DFT results

1. (111)-oriented silicon in which every top surface atom carries one F atom, etch step (*Si)SiF3 + H2O(g) → *SiH + SiF3(OH)(g) (H2O breaking the last Si-Si back bond; once the site has reacted with 2 F2), supercell cross-section 1.15 nm²: r2SCAN+rVV10 (remark: this method missed its lab check on barriers; an adsorbed atom starts beneath the surface; other bonds change too) energy barrier from the adsorbed reactants to the transition state 0.58 eV, transition-state energy relative to the separated reactants 0.14 eV, effective barrier (largest energy rise from an earlier to a later state along the pathway, including desorption) 0.58 eV
2. α-cristobalite SiO2(101) with 4.9 single silanols per nm², etch step (*O)3SiF + H2O(g) + H2O(g) → (*O)2SiF(OH) + *OH + H2O(g) (H2O breaking the Si-O back bond, with a second H2O as the proton's relay), 1.63 nm² cell: HSE06-D3(BJ)//r2SCAN+rVV10 with a ωB97M-V cluster correction (remark: r2SCAN+rVV10 missed its lab check on barriers) energy barrier from the adsorbed reactants to the transition state 1.48 eV, transition-state energy relative to the separated reactants 0.35 eV, backward activation energy Ea,b (adsorbed products as reference) 0.42 eV